AgAlSeS (I2₁2₁2₁, No. 24)
functional: r²SCAN+rVV10
total magnetic moment per atom: 0.00 Bohr magnetons per atom

Ru₃Pt₂ (P4/nmm, No. 129)
functional: r²SCAN
G-modulus: 163 GPa
tensile modulus: 416 GPa

B2 ZrCo (Pm-3m)
functional: r²SCAN
charge-current spin polarization P_j (majority spin positive): 44 %
smallest principal plasma frequency: 5.11 eV
largest principal plasma frequency: 5.11 eV
resistivity × mean free path (ρλ): 10.9 10⁻¹⁶ Ω m²
best-axis ρλ product: 10.9 10⁻¹⁶ Ω m²
resistivity times electron mean free path along the axis where the product is largest: 10.9 10⁻¹⁶ Ω m²

Ba₃₅GdInGe₁₅O₄ (Pm, No. 6)
functional: r²SCAN
volume per atom: 36.3 Å^3/atom